Calculated properties

Q: What does PBE0 give for Ti on the Hf site complexed with a Hf vacancy defect in ferroelectric orthorhombic HfO2 (remark: the host may rearrange around Ti_Hf–v_Hf(-1); Ti_Hf–v_Hf can rearrange into a lower defect)?
A: The (-/2-) double acceptor level above the valence band is 2.23 eV.

Q: What does hybrid DFT (HSE06) give for Ca on the Zr site complexed with Ti on the Zr site in monoclinic ZrO2 [P21/c] (remark: the host may rearrange around Ca_Zr–Ti_Zr(0))?
A: The (0/2-) transition level above the valence band is 1.34 eV and the (0/2-) transition level below the conduction band is 3.87 eV.

Q: What does hybrid DFT (HSE06) give for an O vacancy defect in MgZn2O3 [Imm2] (4d position, fractional coordinates 0, 0.17, 0.75) (remark: further charges may be stable)?
A: The (2+/+) double donor level above the valence band is 1.73 eV, the (2+/+) double donor level below the conduction band is 1.48 eV, the (+/0) donor level above the valence band is 1.74 eV and the (+/0) donor level below the conduction band is 1.47 eV.

Q: What does r2SCAN with HSE06 band edges give for interstitial Se in LiTbSe2 [R-3m] (remark: further charges may be stable; 4f levels left out)?
A: The (2+/0) transition level above the valence band is 0.41 eV, the (2+/0) transition level below the conduction band is 1.90 eV, the (0/2-) transition level above the valence band is 2.17 eV and the (0/2-) transition level below the conduction band is 0.13 eV.